Q: What does binary-encounter-Bethe (BEB) theory on G0W0 levels//ωB97X-D3(BJ) give for gaseous SiMe2F(NHSiMe3) (name: fluorodimethyl(trimethylsilylamino)silane) (remark: not checked against measurements)?
A: The total electron-impact ionization cross section Q_ion(10 eV) is 0.0377 Å², the total electron-impact ionization cross section Q_ion(12 eV) is 0.554 Å², the total electron-impact ionization cross section Q_ion(15 eV) is 2.69 Å², the total electron-impact ionization cross section Q_ion(20 eV) is 8.53 Å², the total electron-impact ionization cross section Q_ion(30 eV) is 17.0 Å² and the total electron-impact ionization cross section Q_ion(50 eV) is 23.9 Å².

Q: What does binary-encounter-Bethe (BEB) theory on Hartree-Fock orbitals with an ωB97M-V threshold give for gaseous Zr(OMe)4(OMe2) (name: (dimethyl ether)tetramethoxozirconium) (remark: not checked against measurements)?
A: The total electron-impact ionization cross section Q_ion(10 eV) is 0.161 Å², the total electron-impact ionization cross section Q_ion(12 eV) is 0.779 Å², the total electron-impact ionization cross section Q_ion(15 eV) is 2.88 Å², the total electron-impact ionization cross section Q_ion(20 eV) is 8.27 Å², the total electron-impact ionization cross section Q_ion(30 eV) is 17.4 Å² and the total electron-impact ionization cross section Q_ion(50 eV) is 25.8 Å².

Task: estimate the binary-encounter-Bethe (BEB) theory on G0W0 levels//ωB97X-D3(BJ) result for gaseous GaH(NH2) (name: amidohydridogallium) (remark: not checked against measurements).
Answer: total electron-impact ionization cross section Q_ion(10 eV) 0.291 Å², total electron-impact ionization cross section Q_ion(12 eV) 0.801 Å², total electron-impact ionization cross section Q_ion(15 eV) 1.67 Å², total electron-impact ionization cross section Q_ion(20 eV) 3.11 Å², total electron-impact ionization cross section Q_ion(30 eV) 4.95 Å² and total electron-impact ionization cross section Q_ion(50 eV) 6.42 Å²

Task: estimate the binary-encounter-Bethe (BEB) theory on G0W0 levels//ωB97X-D3(BJ) result for gaseous GeMe2I2 (name: diiododimethylgermane) (remark: not checked against measurements).
Answer: total electron-impact ionization cross section Q_ion(10 eV) 0.268 Å², total electron-impact ionization cross section Q_ion(12 eV) 2.16 Å², total electron-impact ionization cross section Q_ion(15 eV) 5.55 Å², total electron-impact ionization cross section Q_ion(20 eV) 10.8 Å², total electron-impact ionization cross section Q_ion(30 eV) 17.1 Å² and total electron-impact ionization cross section Q_ion(50 eV) 20.9 Å²

Task: estimate the binary-encounter-Bethe (BEB) theory on G0W0 levels//ωB97X-D3(BJ) result for gaseous TeCl(OMe) (name: chloro(methoxo)tellurium) (remark: not checked against measurements).
Answer: total electron-impact ionization cross section Q_ion(10 eV) 0.425 Å², total electron-impact ionization cross section Q_ion(12 eV) 1.05 Å², total electron-impact ionization cross section Q_ion(15 eV) 2.77 Å², total electron-impact ionization cross section Q_ion(20 eV) 5.76 Å², total electron-impact ionization cross section Q_ion(30 eV) 9.82 Å² and total electron-impact ionization cross section Q_ion(50 eV) 12.9 Å²

Task: estimate the binary-encounter-Bethe (BEB) theory on Hartree-Fock orbitals with an ωB97M-V threshold result for gaseous SeCl(NHtBu) (name: (tert-butylamido)chloroselenium) (remark: not checked against measurements).
Answer: total electron-impact ionization cross section Q_ion(10 eV) 0.317 Å², total electron-impact ionization cross section Q_ion(12 eV) 0.915 Å², total electron-impact ionization cross section Q_ion(15 eV) 2.68 Å², total electron-impact ionization cross section Q_ion(20 eV) 7.00 Å², total electron-impact ionization cross section Q_ion(30 eV) 13.2 Å² and total electron-impact ionization cross section Q_ion(50 eV) 18.4 Å²

Q: What does binary-encounter-Bethe (BEB) theory on G0W0 levels//ωB97X-D3(BJ) give for gaseous MgCp(SiMe3) (name: (cyclopentadienyl)(trimethylsilyl)magnesium) (remark: not checked against measurements)?
A: The total electron-impact ionization cross section Q_ion(10 eV) is 1.05 Å², the total electron-impact ionization cross section Q_ion(12 eV) is 2.81 Å², the total electron-impact ionization cross section Q_ion(15 eV) is 6.25 Å², the total electron-impact ionization cross section Q_ion(20 eV) is 13.0 Å², the total electron-impact ionization cross section Q_ion(30 eV) is 22.0 Å² and the total electron-impact ionization cross section Q_ion(50 eV) is 28.3 Å².

Task: estimate the binary-encounter-Bethe (BEB) theory on G0W0 levels//ωB97X-D3(BJ) result for gaseous SeCl(OMe) (name: chloro(methoxo)selenium) (remark: not checked against measurements).
Answer: total electron-impact ionization cross section Q_ion(10 eV) 0.183 Å², total electron-impact ionization cross section Q_ion(12 eV) 0.638 Å², total electron-impact ionization cross section Q_ion(15 eV) 2.06 Å², total electron-impact ionization cross section Q_ion(20 eV) 4.76 Å², total electron-impact ionization cross section Q_ion(30 eV) 8.59 Å² and total electron-impact ionization cross section Q_ion(50 eV) 11.7 Å²

Q: What does binary-encounter-Bethe (BEB) theory on Hartree-Fock orbitals with an ωB97M-V threshold give for gaseous InCl2(iPr-amd) (name: dichloro(N,N'-diisopropylacetamidinato)indium) (remark: not checked against measurements)?
A: The total electron-impact ionization cross section Q_ion(10 eV) is 0.289 Å², the total electron-impact ionization cross section Q_ion(12 eV) is 0.762 Å², the total electron-impact ionization cross section Q_ion(15 eV) is 3.44 Å², the total electron-impact ionization cross section Q_ion(20 eV) is 10.4 Å², the total electron-impact ionization cross section Q_ion(30 eV) is 20.8 Å² and the total electron-impact ionization cross section Q_ion(50 eV) is 30.1 Å².

Q: What does binary-encounter-Bethe (BEB) theory on G0W0 levels//ωB97X-D3(BJ) give for gaseous CuF(dmap) (name: (1-dimethylamino-2-propoxo)fluorocopper) (remark: not checked against measurements)?
A: The total electron-impact ionization cross section Q_ion(10 eV) is 0.0812 Å², the total electron-impact ionization cross section Q_ion(12 eV) is 0.495 Å², the total electron-impact ionization cross section Q_ion(15 eV) is 1.94 Å², the total electron-impact ionization cross section Q_ion(20 eV) is 5.74 Å², the total electron-impact ionization cross section Q_ion(30 eV) is 12.1 Å² and the total electron-impact ionization cross section Q_ion(50 eV) is 18.4 Å².

Q: What does binary-encounter-Bethe (BEB) theory on G0W0 levels//ωB97X-D3(BJ) give for gaseous CH3CHF (name: 1-fluoroethyl radical) (remark: not checked against measurements)?
A: The total electron-impact ionization cross section Q_ion(10 eV) is 0.0956 Å², the total electron-impact ionization cross section Q_ion(12 eV) is 0.241 Å², the total electron-impact ionization cross section Q_ion(15 eV) is 0.529 Å², the total electron-impact ionization cross section Q_ion(20 eV) is 1.68 Å², the total electron-impact ionization cross section Q_ion(30 eV) is 3.76 Å² and the total electron-impact ionization cross section Q_ion(50 eV) is 5.74 Å².

Task: estimate the binary-encounter-Bethe (BEB) theory on Hartree-Fock orbitals with an ωB97M-V threshold result for gaseous Ni(CO)2(thf) (name: dicarbonyl(tetrahydrofuran)nickel) (remark: not checked against measurements; its ionization threshold is unsure).
Answer: total electron-impact ionization cross section Q_ion(10 eV) 0.450 Å², total electron-impact ionization cross section Q_ion(12 eV) 0.846 Å² and total electron-impact ionization cross section Q_ion(15 eV) 1.78 Å²